DFT results

Task: estimate the binary-encounter-Bethe (BEB) theory on Hartree-Fock orbitals with an ωB97M-V threshold result for gaseous ClF (name: chlorine monofluoride) (remark: not checked against measurements).
Answer: electron-impact ionization rate constant (Maxwellian EEDF, T$_{e}$ = 2 eV) 4e-17 m³/s, electron-impact ionization rate constant (Maxwellian EEDF, T$_{e}$ = 3 eV) 4.4e-16 m³/s, electron-impact ionization rate constant (Maxwellian EEDF, T$_{e}$ = 5 eV) 3.6e-15 m³/s and electron-impact ionization rate constant (Maxwellian EEDF, T$_{e}$ = 10 eV) 2.2e-14 m³/s

Q: What does binary-encounter-Bethe (BEB) theory on Hartree-Fock orbitals with an ωB97M-V threshold give for gaseous HfH(vinyl)3 (name: hydridotrivinylhafnium) (remark: not checked against measurements; Hartree-Fock's electronic state may differ from DFT's)?
A: The electron-impact ionization rate constant (Maxwellian EEDF, T$_{e}$ = 2 eV) is 6e-16 m³/s, the electron-impact ionization rate constant (Maxwellian EEDF, T$_{e}$ = 3 eV) is 4.7e-15 m³/s, the electron-impact ionization rate constant (Maxwellian EEDF, T$_{e}$ = 5 eV) is 2.9e-14 m³/s and the electron-impact ionization rate constant (Maxwellian EEDF, T$_{e}$ = 10 eV) is 1.4e-13 m³/s.

Task: estimate the binary-encounter-Bethe (BEB) theory on Hartree-Fock orbitals with an ωB97M-V threshold result for gaseous Si(SiMe3)F3 (name: trifluoro(trimethylsilyl)silane) (remark: not checked against measurements).
Answer: electron-impact ionization rate constant (Maxwellian EEDF, T$_{e}$ = 2 eV) 1.7e-16 m³/s, electron-impact ionization rate constant (Maxwellian EEDF, T$_{e}$ = 3 eV) 1.7e-15 m³/s, electron-impact ionization rate constant (Maxwellian EEDF, T$_{e}$ = 5 eV) 1.4e-14 m³/s and electron-impact ionization rate constant (Maxwellian EEDF, T$_{e}$ = 10 eV) 9e-14 m³/s

Task: estimate the binary-encounter-Bethe (BEB) theory on Hartree-Fock orbitals with an ωB97M-V threshold result for gaseous Ti(OH) (name: hydroxotitanium) (remark: not checked against measurements; Hartree-Fock's electronic state may differ from DFT's; a ground state's spin is unsure).
Answer: electron-impact ionization rate constant (Maxwellian EEDF, T$_{e}$ = 2 eV) 1.3e-15 m³/s, electron-impact ionization rate constant (Maxwellian EEDF, T$_{e}$ = 3 eV) 5.4e-15 m³/s, electron-impact ionization rate constant (Maxwellian EEDF, T$_{e}$ = 5 eV) 2e-14 m³/s and electron-impact ionization rate constant (Maxwellian EEDF, T$_{e}$ = 10 eV) 6.5e-14 m³/s

Task: estimate the binary-encounter-Bethe (BEB) theory on Hartree-Fock orbitals with an ωB97M-V threshold result for gaseous SnF2(OH) (name: difluoro(hydroxo)tin) (remark: not checked against measurements).
Answer: electron-impact ionization rate constant (Maxwellian EEDF, T$_{e}$ = 2 eV) 5.7e-17 m³/s, electron-impact ionization rate constant (Maxwellian EEDF, T$_{e}$ = 3 eV) 5.7e-16 m³/s, electron-impact ionization rate constant (Maxwellian EEDF, T$_{e}$ = 5 eV) 4.8e-15 m³/s and electron-impact ionization rate constant (Maxwellian EEDF, T$_{e}$ = 10 eV) 3.2e-14 m³/s

Task: estimate the binary-encounter-Bethe (BEB) theory on Hartree-Fock orbitals with an ωB97M-V threshold result for gaseous C2F5Br (name: bromopentafluoroethane) (remark: not checked against measurements).
Answer: electron-impact ionization rate constant (Maxwellian EEDF, T$_{e}$ = 2 eV) 1e-16 m³/s, electron-impact ionization rate constant (Maxwellian EEDF, T$_{e}$ = 3 eV) 1e-15 m³/s, electron-impact ionization rate constant (Maxwellian EEDF, T$_{e}$ = 5 eV) 7.9e-15 m³/s and electron-impact ionization rate constant (Maxwellian EEDF, T$_{e}$ = 10 eV) 5e-14 m³/s

Task: estimate the binary-encounter-Bethe (BEB) theory on Hartree-Fock orbitals with an ωB97M-V threshold result for gaseous NiCl (name: nickel monochloride) (remark: not checked against measurements; its ionization threshold is unsure; Hartree-Fock's electronic state may differ from DFT's; an electronic state is unsure).
Answer: electron-impact ionization rate constant (Maxwellian EEDF, T$_{e}$ = 2 eV) 3.7e-16 m³/s, electron-impact ionization rate constant (Maxwellian EEDF, T$_{e}$ = 3 eV) 2.5e-15 m³/s, electron-impact ionization rate constant (Maxwellian EEDF, T$_{e}$ = 5 eV) 1.3e-14 m³/s and electron-impact ionization rate constant (Maxwellian EEDF, T$_{e}$ = 10 eV) 5.9e-14 m³/s

Task: estimate the binary-encounter-Bethe (BEB) theory on Hartree-Fock orbitals with an ωB97M-V threshold result for gaseous InMe2(NHtBu) (name: (tert-butylamido)dimethylindium) (remark: not checked against measurements).
Answer: electron-impact ionization rate constant (Maxwellian EEDF, T$_{e}$ = 2 eV) 7.2e-16 m³/s, electron-impact ionization rate constant (Maxwellian EEDF, T$_{e}$ = 3 eV) 5e-15 m³/s, electron-impact ionization rate constant (Maxwellian EEDF, T$_{e}$ = 5 eV) 3e-14 m³/s and electron-impact ionization rate constant (Maxwellian EEDF, T$_{e}$ = 10 eV) 1.6e-13 m³/s

Task: estimate the binary-encounter-Bethe (BEB) theory on Hartree-Fock orbitals with an ωB97M-V threshold result for gaseous GaMeI2 (name: diiodo(methyl)gallium) (remark: not checked against measurements).
Answer: electron-impact ionization rate constant (Maxwellian EEDF, T$_{e}$ = 2 eV) 7.5e-16 m³/s, electron-impact ionization rate constant (Maxwellian EEDF, T$_{e}$ = 3 eV) 5.5e-15 m³/s, electron-impact ionization rate constant (Maxwellian EEDF, T$_{e}$ = 5 eV) 3.1e-14 m³/s and electron-impact ionization rate constant (Maxwellian EEDF, T$_{e}$ = 10 eV) 1.4e-13 m³/s

Q: What does binary-encounter-Bethe (BEB) theory on Hartree-Fock orbitals with an ωB97M-V threshold give for gaseous ZrCl3(OtBu) (name: (tert-butoxo)trichlorozirconium) (remark: not checked against measurements; Hartree-Fock's electronic state may differ from DFT's)?
A: The electron-impact ionization rate constant (Maxwellian EEDF, T$_{e}$ = 2 eV) is 3.4e-16 m³/s, the electron-impact ionization rate constant (Maxwellian EEDF, T$_{e}$ = 3 eV) is 3.5e-15 m³/s, the electron-impact ionization rate constant (Maxwellian EEDF, T$_{e}$ = 5 eV) is 2.7e-14 m³/s and the electron-impact ionization rate constant (Maxwellian EEDF, T$_{e}$ = 10 eV) is 1.5e-13 m³/s.

Q: What does binary-encounter-Bethe (BEB) theory on Hartree-Fock orbitals with an ωB97M-V threshold give for gaseous W(CO)4 (name: tetracarbonyltungsten) (remark: not checked against measurements; Hartree-Fock's electronic state may differ from DFT's)?
A: The electron-impact ionization rate constant (Maxwellian EEDF, T$_{e}$ = 2 eV) is 9.9e-16 m³/s, the electron-impact ionization rate constant (Maxwellian EEDF, T$_{e}$ = 3 eV) is 5.4e-15 m³/s, the electron-impact ionization rate constant (Maxwellian EEDF, T$_{e}$ = 5 eV) is 2.6e-14 m³/s and the electron-impact ionization rate constant (Maxwellian EEDF, T$_{e}$ = 10 eV) is 1.1e-13 m³/s.

Q: What does binary-encounter-Bethe (BEB) theory on Hartree-Fock orbitals with an ωB97M-V threshold give for gaseous InI3 (name: indium triiodide) (remark: not checked against measurements)?
A: The electron-impact ionization rate constant (Maxwellian EEDF, T$_{e}$ = 2 eV) is 8.7e-16 m³/s, the electron-impact ionization rate constant (Maxwellian EEDF, T$_{e}$ = 3 eV) is 6.6e-15 m³/s, the electron-impact ionization rate constant (Maxwellian EEDF, T$_{e}$ = 5 eV) is 3.8e-14 m³/s and the electron-impact ionization rate constant (Maxwellian EEDF, T$_{e}$ = 10 eV) is 1.7e-13 m³/s.

Q: What does binary-encounter-Bethe (BEB) theory on Hartree-Fock orbitals with an ωB97M-V threshold give for gaseous GeHF (name: fluorogermylene) (remark: not checked against measurements)?
A: The electron-impact ionization rate constant (Maxwellian EEDF, T$_{e}$ = 2 eV) is 1.7e-16 m³/s, the electron-impact ionization rate constant (Maxwellian EEDF, T$_{e}$ = 3 eV) is 1.2e-15 m³/s, the electron-impact ionization rate constant (Maxwellian EEDF, T$_{e}$ = 5 eV) is 7.1e-15 m³/s and the electron-impact ionization rate constant (Maxwellian EEDF, T$_{e}$ = 10 eV) is 3.4e-14 m³/s.

Q: What does binary-encounter-Bethe (BEB) theory on Hartree-Fock orbitals with an ωB97M-V threshold give for gaseous TeH(NHMe) (name: hydrido(methylamido)tellurium) (remark: not checked against measurements)?
A: The electron-impact ionization rate constant (Maxwellian EEDF, T$_{e}$ = 2 eV) is 6.3e-16 m³/s, the electron-impact ionization rate constant (Maxwellian EEDF, T$_{e}$ = 3 eV) is 3.9e-15 m³/s, the electron-impact ionization rate constant (Maxwellian EEDF, T$_{e}$ = 5 eV) is 2e-14 m³/s and the electron-impact ionization rate constant (Maxwellian EEDF, T$_{e}$ = 10 eV) is 8.7e-14 m³/s.

Task: estimate the binary-encounter-Bethe (BEB) theory on Hartree-Fock orbitals with an ωB97M-V threshold result for gaseous c-C5F10 (name: decafluorocyclopentane) (remark: not checked against measurements; its ionization threshold is unsure).
Answer: electron-impact ionization rate constant (Maxwellian EEDF, T$_{e}$ = 2 eV) 2.9e-17 m³/s, electron-impact ionization rate constant (Maxwellian EEDF, T$_{e}$ = 3 eV) 4.2e-16 m³/s, electron-impact ionization rate constant (Maxwellian EEDF, T$_{e}$ = 5 eV) 5e-15 m³/s and electron-impact ionization rate constant (Maxwellian EEDF, T$_{e}$ = 10 eV) 4.8e-14 m³/s

Q: What does binary-encounter-Bethe (BEB) theory on Hartree-Fock orbitals with an ωB97M-V threshold give for gaseous Ta(NMe2)3 (name: tris(dimethylamido)tantalum) (remark: not checked against measurements; Hartree-Fock's electronic state may differ from DFT's)?
A: The electron-impact ionization rate constant (Maxwellian EEDF, T$_{e}$ = 2 eV) is 4.9e-15 m³/s, the electron-impact ionization rate constant (Maxwellian EEDF, T$_{e}$ = 3 eV) is 1.8e-14 m³/s, the electron-impact ionization rate constant (Maxwellian EEDF, T$_{e}$ = 5 eV) is 6.4e-14 m³/s and the electron-impact ionization rate constant (Maxwellian EEDF, T$_{e}$ = 10 eV) is 2.4e-13 m³/s.

Task: estimate the binary-encounter-Bethe (BEB) theory on Hartree-Fock orbitals with an ωB97M-V threshold result for gaseous As(OH)2 (name: dihydroxoarsenic) (remark: not checked against measurements).
Answer: electron-impact ionization rate constant (Maxwellian EEDF, T$_{e}$ = 2 eV) 3.3e-16 m³/s, electron-impact ionization rate constant (Maxwellian EEDF, T$_{e}$ = 3 eV) 1.9e-15 m³/s, electron-impact ionization rate constant (Maxwellian EEDF, T$_{e}$ = 5 eV) 1e-14 m³/s and electron-impact ionization rate constant (Maxwellian EEDF, T$_{e}$ = 10 eV) 4.8e-14 m³/s

Q: What does binary-encounter-Bethe (BEB) theory on Hartree-Fock orbitals with an ωB97M-V threshold give for gaseous Ga(OEt)3 (name: triethoxogallium) (remark: not checked against measurements)?
A: The electron-impact ionization rate constant (Maxwellian EEDF, T$_{e}$ = 2 eV) is 3.1e-16 m³/s, the electron-impact ionization rate constant (Maxwellian EEDF, T$_{e}$ = 3 eV) is 3e-15 m³/s, the electron-impact ionization rate constant (Maxwellian EEDF, T$_{e}$ = 5 eV) is 2.3e-14 m³/s and the electron-impact ionization rate constant (Maxwellian EEDF, T$_{e}$ = 10 eV) is 1.3e-13 m³/s.

Task: estimate the binary-encounter-Bethe (BEB) theory on Hartree-Fock orbitals with an ωB97M-V threshold result for gaseous GeOF (name: fluorooxogermanium) (remark: not checked against measurements; its ionization threshold is unsure).
Answer: electron-impact ionization rate constant (Maxwellian EEDF, T$_{e}$ = 2 eV) 6.1e-17 m³/s, electron-impact ionization rate constant (Maxwellian EEDF, T$_{e}$ = 3 eV) 5.9e-16 m³/s, electron-impact ionization rate constant (Maxwellian EEDF, T$_{e}$ = 5 eV) 4.5e-15 m³/s and electron-impact ionization rate constant (Maxwellian EEDF, T$_{e}$ = 10 eV) 2.7e-14 m³/s

Task: estimate the binary-encounter-Bethe (BEB) theory on Hartree-Fock orbitals with an ωB97M-V threshold result for gaseous InMe3(SMe2) (name: (dimethyl sulfide)trimethylindium) (remark: not checked against measurements).
Answer: electron-impact ionization rate constant (Maxwellian EEDF, T$_{e}$ = 2 eV) 8.7e-16 m³/s, electron-impact ionization rate constant (Maxwellian EEDF, T$_{e}$ = 3 eV) 5.8e-15 m³/s, electron-impact ionization rate constant (Maxwellian EEDF, T$_{e}$ = 5 eV) 3.4e-14 m³/s and electron-impact ionization rate constant (Maxwellian EEDF, T$_{e}$ = 10 eV) 1.6e-13 m³/s

Task: estimate the binary-encounter-Bethe (BEB) theory on Hartree-Fock orbitals with an ωB97M-V threshold result for gaseous Zr(MeCp)(OMe) (name: methoxo(methylcyclopentadienyl)zirconium) (remark: not checked against measurements; Hartree-Fock's electronic state may differ from DFT's).
Answer: electron-impact ionization rate constant (Maxwellian EEDF, T$_{e}$ = 2 eV) 2.7e-15 m³/s, electron-impact ionization rate constant (Maxwellian EEDF, T$_{e}$ = 3 eV) 1.1e-14 m³/s, electron-impact ionization rate constant (Maxwellian EEDF, T$_{e}$ = 5 eV) 4.7e-14 m³/s and electron-impact ionization rate constant (Maxwellian EEDF, T$_{e}$ = 10 eV) 1.9e-13 m³/s

Q: What does binary-encounter-Bethe (BEB) theory on Hartree-Fock orbitals with an ωB97M-V threshold give for gaseous ZrCpBr3 (name: tribromo(cyclopentadienyl)zirconium) (remark: not checked against measurements; Hartree-Fock's electronic state may differ from DFT's)?
A: The electron-impact ionization rate constant (Maxwellian EEDF, T$_{e}$ = 2 eV) is 7.4e-16 m³/s, the electron-impact ionization rate constant (Maxwellian EEDF, T$_{e}$ = 3 eV) is 6e-15 m³/s, the electron-impact ionization rate constant (Maxwellian EEDF, T$_{e}$ = 5 eV) is 3.8e-14 m³/s and the electron-impact ionization rate constant (Maxwellian EEDF, T$_{e}$ = 10 eV) is 1.9e-13 m³/s.

Q: What does binary-encounter-Bethe (BEB) theory on Hartree-Fock orbitals with an ωB97M-V threshold give for gaseous NiMe2 (name: dimethylnickel) (remark: not checked against measurements; its ionization threshold is unsure; Hartree-Fock's electronic state may differ from DFT's; a ground state's spin is unsure)?
A: The electron-impact ionization rate constant (Maxwellian EEDF, T$_{e}$ = 2 eV) is 2.7e-16 m³/s, the electron-impact ionization rate constant (Maxwellian EEDF, T$_{e}$ = 3 eV) is 2e-15 m³/s, the electron-impact ionization rate constant (Maxwellian EEDF, T$_{e}$ = 5 eV) is 1.3e-14 m³/s and the electron-impact ionization rate constant (Maxwellian EEDF, T$_{e}$ = 10 eV) is 6.5e-14 m³/s.

Q: What does binary-encounter-Bethe (BEB) theory on Hartree-Fock orbitals with an ωB97M-V threshold give for gaseous AsH2(OtBu) (name: (tert-butoxy)arsine) (remark: not checked against measurements)?
A: The electron-impact ionization rate constant (Maxwellian EEDF, T$_{e}$ = 2 eV) is 3.1e-16 m³/s, the electron-impact ionization rate constant (Maxwellian EEDF, T$_{e}$ = 3 eV) is 2.7e-15 m³/s, the electron-impact ionization rate constant (Maxwellian EEDF, T$_{e}$ = 5 eV) is 1.9e-14 m³/s and the electron-impact ionization rate constant (Maxwellian EEDF, T$_{e}$ = 10 eV) is 1e-13 m³/s.